polar orthorhombic (Pca21) HfO2 with Ca on 6.25% of the cation sites and W on 6.25% of the cation sites, stress-free, one quasi-random Hf28Ca2W2O64 cell, single domain, axis 1 the long one and 3 along the polarization as counted from fluorite by HSE06 hybrid DFT (remark: not checked against measurements) → piezoelectric charge coefficient (d33) -1.7 pm/V, piezoelectric charge coefficient (d31) -6.9 pm/V, piezoelectric charge coefficient (d32) -1.4 pm/V, piezoelectric charge coefficient (d15) -4.7 pm/V, piezoelectric charge coefficient (d24) 5.9 pm/V, thin-film piezoelectric coefficient d33,f along c, substrate-clamped -3.74 pm/V